First-principles data

| Formula | Space group | Theory | Result |
|---|---|---|---|
| RuMgCl6 | P-31m | r²SCAN+rVV10 | energy separation to the next valence band of the same spin 0.52 eV |
| NiP3O9 | Pccn | r²SCAN+U | energy separation to the next valence band of the same spin 0.09 eV |
| BiCe3O4Cl4 | Pmm2 | r²SCAN+U | energy separation to the next valence band of the same spin 0.00 eV; energy separation between the spin-up and spin-down valence-band maxima 2.39 eV |
| CoAs2O6 | P-31m | r²SCAN+U | energy separation to the next valence band of the same spin 0.00 eV |
| PbSb2O6-type MnSb2O6 | - | r²SCAN+U | energy separation to the next valence band of the same spin 0.00 eV |
| VMg2SrF8 | Cmmm | r²SCAN+U | energy separation to the next valence band of the same spin 0.11 eV |
| Cr3Co2KS8 | C2/m | r2SCAN | energy separation to the next valence band of the same spin 0.01 eV |
| MnCoIO6 | P-31c | r²SCAN+U | energy separation to the next valence band of the same spin 0.00 eV |
| Ca6CoC2N7 | P2_12_12 | r2SCAN | energy separation to the next valence band of the same spin 0.00 eV |
| cubic MnCsF3 | - | r²SCAN+U | energy separation to the next valence band of the same spin 0.00 eV |
| Cu4O9P2 | P-1 | r2SCAN | energy separation to the next valence band of the same spin 0.00 eV |
| AuNiCs2O4 | Fdd2 | r²SCAN+U+rVV10 | energy separation to the next valence band of the same spin 0.00 eV |
| NiTlAsO4 | R-3 | r²SCAN+U | energy separation to the next valence band of the same spin 0.01 eV |
| GdAsTe | Pnma | r²SCAN+rVV10 | energy separation to the next valence band of the same spin 0.00 eV |
| VCs2Cl4 | I4/mmm | r²SCAN+U+rVV10 | energy separation to the next valence band of the same spin 0.00 eV |
| TcI2F2 | Immm | r²SCAN+rVV10 | energy separation to the next valence band of the same spin 0.03 eV |